A surface Hf atom (bonded to 6 O, and to C of the adsorbate; 1.6 Å below the adsorbate-free surface's top heavy atom) beside intact adsorbed RuCp2 on hydroxylated (-111) surface of monoclinic HfO₂ with 2.3 terminal and 2.3 bridging OH groups per nm² (adsorption density 0.76 nm⁻²) was studied in r²SCAN on r²SCAN+rVV10 geometries, where its atoms-in-molecules (AIM) charge on Hf in the ground state equals 2.65 e. Within r²SCAN on r²SCAN+rVV10 geometries, a Hf atom (in C10H11HfO; bonded to O and 10 C, and to O of the surface) of the adsorbed product of the step O-Hf(C5H5)2Cl* + H2O → O-Hf(C5H5)2(OH)* + HCl (earlier: HfCp2Cl2 binds at O-H and loses Cl as HCl) on low-cristobalite SiO₂ (101) facet terminated by single silanols at 4.9/nm² (adsorption density 0.61 nm⁻²) (remark: the product may have lower forms) is found to have an atoms-in-molecules (AIM) charge on Hf in the ground state of 2.35 e, a q_Bader(Hf) with the core hole (hole charge included) of 2.31 e and a Bader electrons gained by the adsorbate upon core-hole creation (overestimates the charge transfer) of 0.20. Within r2SCAN meta-GGA, B_Si in hafnon (HfSiO₄) (charge -1, atom: Hf with 8 O at 2.11 to 2.38 Å, 2.8 Å from the defect) is found to have a QTAIM atomic charge of Hf in the ground state of 2.73 e and a change in Hf Bader charge relative to the perfect crystal of -0.01 e. Hᵢ in hafnium zirconium oxide (HfZrO₄) (Pc) (polar orthorhombic phase, Hf and Zr in alternate (001) planes, charge +1, atom: Hf with 7 O at 2.08 to 2.19 Å and 1 H at 2.46 Å, 2.5 Å from the defect) was studied in r2SCAN meta-GGA, where its QTAIM atomic charge of Hf in the ground state equals 2.65 e and its change in Hf Bader charge relative to the perfect crystal equals -0.01 e.